DFT results

| Formula | Symmetry | Case | Theory | Remark | Result |
|---|---|---|---|---|---|
| gaseous cyclo[C(CH2CH3)(SiI3)CHCHCHCH] | - | 10 Pa in 100 Pa N2 | unimolecular rate theory on PBE0-D3(BJ) | the same calculation in ωB97M-V missed its lab check on main-group rates; faster routes may be missing | upper bound on the total one-step unimolecular decomposition rate constant, as log10(k/s⁻¹), at 100 °C -14.5; upper bound on the total one-step unimolecular decomposition rate constant, as log10(k/s⁻¹), at 200 °C -7.0; upper bound on the total one-step unimolecular decomposition rate constant, as log10(k/s⁻¹), at 300 °C -2.1; upper bound on the total one-step unimolecular decomposition rate constant, as log10(k/s⁻¹), at 400 °C 1.3; lower bound on the temperature at which the total one-step unimolecular decomposition rate reaches 0.01 s⁻¹ 305 °C |
| hydroxylated monoclinic HfO2 (001) slab, 7.6 bridging OH per nm², 1.9 OH per nm² replaced by Cl | - | periodic surface cell, 1.05 nm² in area | r2SCAN+rVV10 | from a provisional projection | mean ICOHP of the intact Hf–O back bonds before modification, for surface Hf bonded to 1 Cl of the added atoms -5.16 eV; final-state average ICOHP of the unbroken back bonds to O of surface Hf atoms having 1 added Cl neighbors -5.03 eV |
| zinc-blende aluminum monophosphide | F-43m | point defect O(P), BTE-RTA, T = 300 K, off-centre O with q = +1, n_def = 1 × 10^20 cm^-3, phonon–electron scattering omitted | PBEsol (partly with r2SCAN force constants) + T-matrix and Boltzmann transport | the same calculation in r2SCAN missed its lab check on dopants that give free carriers; the defect's scattering is probably a little low | frequency below which phonons carry 50% of the heat 2.0 THz; phonon MFP at 50% thermal conductivity accumulation 270 nm |
| O2 interstitial in amorphous In-Ga oxide with a cation ratio of In:Ga = 1:1 | - | - | DD-PBE0 | a learned potential made the glass; not checked against measurements, and a related check on crystals missed | standard deviation over sites beside voids of the effective correlation energy U 0.54 eV |
| reaction RuF* → Ru* + F* on Ru(0001) precovered with 7.9 SiF per nm² | - | slab area 1.02 × 10⁻¹⁴ cm² per cell | harmonic transition-state theory on RPBE//rev-vdW-DF2 | the layer rearranges into a lower form than its reference; the layer has a lower arrangement that the search missed; the barrier may be too high, as the path starts above the reactants' lowest state; counts from the reactant's rearranged layer; the top may be too high, as its layer is in a higher form than the reactant's; the search may have missed a lower arrangement of the layer; a lower path, on which other bonds change too, may exist | log₁₀ of the forward rate constant k_f (s⁻¹) at 200 °C -7.9; log₁₀ of the forward rate constant k_f (s⁻¹) at 300 °C -4.3; log₁₀ of the forward rate constant k_f (s⁻¹) at 400 °C -1.8 |
| corundum (aluminum(III) oxide) | - | vacancy-mediated germanium diffusion on the aluminum sublattice, path: the lowest for long-range travel within one plane, charge -2 | GGA-PBEsol | a rival form or path lies close; not checked against measurements | ΔP_min, lowest principal value of the transition-state elastic dipole tensor less the orientational average of the ground-state one (P > 0 for expansion) -10.1 eV; intermediate principal value of the saddle-point elastic dipole tensor relative to the orientation-averaged ground state (positive = expansive) -0.5 eV; largest principal value of the saddle-point elastic dipole tensor relative to the orientationally averaged ground-state dipole tensor (positive for lattice expansion) 18.8 eV |
| Yb-doped Pbcn HfO2 (6.25 cat.% Yb) with compensating O vacancies on 1.56% of O sites | - | zero pressure, one Hf30Yb2O63 SQS | GGA-PBEsol | not checked against measurements | smallest pseudocubic lattice constant 4.958 Å; intermediate pseudocubic lattice constant 5.190 Å; max(a_pc, b_pc, c_pc) 5.644 Å |
| reaction 10 Al(CH3)2Cl(g) + TiF4(g) + 7/2 H2(g) → TiAl(s) + 4 Al(CH3)2F(g) + 5 Al(CH3)Cl2(g) + 7 CH4(g) | - | - | ωB97M(2) with measured sublimation enthalpies and rev-vdW-DF2's formation energy of the solid | the same calculation in ωB97M-V missed its lab check | enthalpy change of the reaction at 298 K -4.66 eV |
| am-InGaZnO4 | - | In atom (bonded to 5 O; 3.81 Å from the defect) at an O vacancy holding one H (charge -1; as H on metal; the missing O was bonded to 1 In, 1 Ga and 1 Zn; nearest metals In at 1.5 Å, Ga at 1.6 Å, Ga at 2.6 Å, Ga at 3.5 Å and Ga at 3.6 Å) | LAK on r2SCAN geometries | such values missed their lab check, which had only other elements; a learned potential made the glass; the structure isn't a minimum in HSE06; metals trap two of the electrons, and in HSE06 such forms are almost never as stable as charge +1 | ¹¹⁵In C_Q 268 MHz |
| α-quartz silicon(IV) oxide | - | point defect S(O), net charge 0 e | r²SCAN | such values missed their lab check | O 1s initial-state CLS (binding-energy scale, perfect-crystal reference) of one atom at a distance of 2.8 Å from the defect centre -0.06 eV; O 1s binding energy shift from the defect-free crystal in the initial-state approximation, for one atom 2.9 Å from the defect centre (lower value of 2 site types at this distance) 0.01 eV; initial-state O 1s core-level binding energy shift relative to the pristine crystal for an atom 2.9 Å from the defect center (higher value of 2 inequivalent site types at that distance) 0.09 eV; initial-state O 1s core-level binding-energy shift relative to the perfect crystal, averaged over 2 atoms 3.1 Å from the defect center (3rd highest value among 3 site types at that distance) -0.04 eV; ΔE_B(O 1s) relative to the perfect crystal (initial state, mean of 3 atoms 3.1 Å from the defect centre, 2nd highest value among 3 kinds of site there) 0.04 eV; O 1s binding energy shift from the defect-free crystal in the initial-state approximation, for one atom 3.1 Å from the defect centre (highest value of 3 site types at this distance) 0.19 eV |
| pristine TiN(100) | - | Cl atom (bonded to Ta) of intact adsorbed TaCl5, θ = 0.86 nm⁻² | r2SCAN ΔSCF on r2SCAN+rVV10 geometries | not checked against measurements | initial-state part of the Cl 2p3/2 shift (relative to Cl bonded to Ta in gaseous TaCl5, 2.27 Å from its heavy neighbour, after adding the adsorbate-free surface's work function) -3.76 eV |
| restructured a-Si3N4 with NH2 and NH groups after adsorption of 3.4 HCl molecules per nm² | - | periodic surface cell, 1.16 nm² in area | r2SCAN+rVV10 | a rebuilt layer, which a real surface needn't reach; from a provisional projection; one patch of a glass that a learned potential made | mean ICOHP of the intact Si–N back bonds before modification, for surface Si bonded to 1 Cl of the added atoms -7.98 eV; final-state average ICOHP of the unbroken back bonds to N of surface Si atoms having 1 added Cl neighbors -8.26 eV |